Compound	System	Theory	Remark	Result
In2O3 in non-crystalline form	one H2 molecule, at rest in the deepest energy well of a single cell, centered 2.14 Å from the closest atom of the undisturbed matrix, with a closest contact of 1.98 Å between H and O	r²SCAN+rVV10	a learned potential made the glass; for the intact gas, which may also react with the glass	Bader charge of the molecule -0.02 e; bond length in the molecule 0.751 Å; largest displacement of an atom of the glass 0.14 Å; strain energy of the glass 0.08 eV
As2Se3 in non-crystalline form	one H2O molecule, transition-state structure in one cell's limiting constriction, whose centre lies 2.18 Å from the nearest atom of the undistorted network, shortest contact 2.22 Å from guest H to host Se	r²SCAN+rVV10	a learned potential made the glass; a lower path may be missing	Bader charge of the molecule -0.02 e; longest bond length in the molecule 0.984 Å; largest displacement of an atom of the glass 0.66 Å; strain energy of the glass 0.46 eV
SiOₓ glass (x = 1.5, simulated as Si44O66)	one N2 molecule, at rest in the deepest energy well of a single cell, centered 3 Å from the closest atom of the undisturbed matrix, with a closest contact of 2.96 Å between N and O	r²SCAN+rVV10	the glass is a bond-switching model; a lower site may be missing	Bader charge of the molecule -0.01 e; bond length in the molecule 1.112 Å; largest displacement of an atom of the glass 0.07 Å; strain energy of the glass 0.01 eV
ZrSiO4 in non-crystalline form	one H2O molecule, at one cell's bottleneck, in a ring of 4 Zr, 3 Si and 7 O atoms, centred 2.29 Å from the nearest atom of the undisturbed glass, closest contact H to O 1.90 Å, at the transition state	r²SCAN+rVV10	a learned potential made the glass; for the intact gas, which may also react with the glass	Bader charge of the molecule -0.02 e; longest bond length in the molecule 0.973 Å; largest displacement of an atom of the glass 0.26 Å; strain energy of the glass 0.37 eV